Simulation summary

Within scalar-relativistic MP2, an isolated neutral Ne–Na atom pair (lowest electronic state found, relative to the separate atoms) (remark: not checked against measurements) is found to have an interatomic potential at 1.4 Å of 5.047 eV, an interatomic potential at 1.5 Å of 3.167 eV, an interatomic potential at 1.6 Å of 2.017 eV, an interatomic potential at 1.8 Å of 0.877 eV, an interatomic potential at 2 Å of 0.439 eV and an interatomic potential at 2.2 Å of 0.259 eV.

an isolated neutral S–S atom pair (lowest electronic state found, relative to the separate atoms) was studied in scalar-relativistic Hartree-Fock (remark: not checked against measurements), where its interatomic potential at 0.15 Å equals 9271.2 eV, its interatomic potential at 0.2 Å equals 5351.0 eV, its interatomic potential at 0.25 Å equals 3366.3 eV, its interatomic potential at 0.3 Å equals 2287.9 eV, its interatomic potential at 0.35 Å equals 1667.0 eV and its interatomic potential at 0.4 Å equals 1211.9 eV.

an isolated neutral C–Ge atom pair (lowest electronic state found, relative to the separate atoms) was studied in scalar-relativistic ωB97M-V (remark: not checked against measurements), where its interatomic potential at 1.5 Å equals -1.804 eV.

Within scalar-relativistic Hartree-Fock, an isolated neutral W–Re atom pair (lowest electronic state found, relative to the separate atoms) (remark: not checked against measurements; lacks spin-orbit coupling, which matters here) is found to have an interatomic potential at 1.8 Å of 6.280 eV and an interatomic potential at 2 Å of 2.767 eV.

an isolated neutral Ni–Cs atom pair (lowest electronic state found, relative to the separate atoms) was studied in scalar-relativistic PBE0 (remark: not checked against measurements), where its interatomic potential at 1.3 Å equals 37.00 eV, its interatomic potential at 1.4 Å equals 23.03 eV, its interatomic potential at 1.5 Å equals 14.07 eV, its interatomic potential at 1.6 Å equals 8.329 eV, its interatomic potential at 1.8 Å equals 2.484 eV and its interatomic potential at 2 Å equals 0.433 eV.

Within scalar-relativistic Hartree-Fock, an isolated neutral S–Co atom pair (lowest electronic state found, relative to the separate atoms) (remark: not checked against measurements) is found to have an interatomic potential at 0.2 Å of 8247.1 eV, an interatomic potential at 0.25 Å of 5191.9 eV, an interatomic potential at 0.3 Å of 3393.0 eV, an interatomic potential at 0.35 Å of 2298.3 eV, an interatomic potential at 0.4 Å of 1597.4 eV and an interatomic potential at 0.45 Å of 1140.8 eV.

Within scalar-relativistic LDA, an isolated pair of neutral Rb and Mo atoms (lowest electronic state found, relative to the separate atoms) (remark: not checked against measurements) is found to have an interatomic potential at 0.8 Å of 476.1 eV, an interatomic potential at 0.9 Å of 304.2 eV, an interatomic potential at 1 Å of 195.3 eV, an interatomic potential at 1.1 Å of 126.7 eV, an interatomic potential at 1.2 Å of 82.85 eV and an interatomic potential at 1.3 Å of 54.57 eV.

Within scalar-relativistic PBE0, an isolated neutral Cs–Ir atom pair (lowest electronic state found, relative to the separate atoms) (remark: not checked against measurements; lacks spin-orbit coupling, which matters here) is found to have an interatomic potential at 1.2 Å of 133.5 eV, an interatomic potential at 1.3 Å of 84.30 eV, an interatomic potential at 1.4 Å of 52.93 eV, an interatomic potential at 1.5 Å of 32.75 eV, an interatomic potential at 1.6 Å of 19.70 eV and an interatomic potential at 1.8 Å of 5.945 eV.

Within scalar-relativistic MP2, an isolated pair of neutral Ar and Ti atoms (lowest electronic state found, relative to the separate atoms) (remark: not checked against measurements) is found to have an interatomic potential at 0.5 Å of 861.5 eV, an interatomic potential at 0.7 Å of 322.5 eV, an interatomic potential at 0.8 Å of 197.3 eV, an interatomic potential at 0.9 Å of 122.7 eV, an interatomic potential at 1 Å of 81.24 eV and an interatomic potential at 1.1 Å of 57.49 eV.

an isolated neutral I–Tl atom pair (lowest electronic state found, relative to the separate atoms) was studied in scalar-relativistic r2SCAN (remark: not checked against measurements), where its interatomic potential at 0.4 Å equals 9118.9 eV, its interatomic potential at 0.45 Å equals 6404.9 eV, its interatomic potential at 0.5 Å equals 4658.7 eV, its interatomic potential at 0.6 Å equals 2622.9 eV, its interatomic potential at 0.7 Å equals 1527.6 eV and its interatomic potential at 0.8 Å equals 930.7 eV.

Within scalar-relativistic r2SCAN, an isolated neutral He–Os atom pair (lowest electronic state found, relative to the separate atoms) (remark: not checked against measurements; lacks spin-orbit coupling, which matters here) is found to have an interatomic potential at 0.6 Å of 141.3 eV, an interatomic potential at 0.7 Å of 81.94 eV, an interatomic potential at 0.8 Å of 48.79 eV, an interatomic potential at 0.9 Å of 29.31 eV, an interatomic potential at 1 Å of 17.59 eV and an interatomic potential at 1.1 Å of 10.53 eV.

Within scalar-relativistic MP2, an isolated neutral C–Br atom pair (lowest electronic state found, relative to the separate atoms) (remark: not checked against measurements) is found to have an interatomic potential at 1.5 Å of -1.842 eV and an interatomic potential at 1.6 Å of -2.919 eV.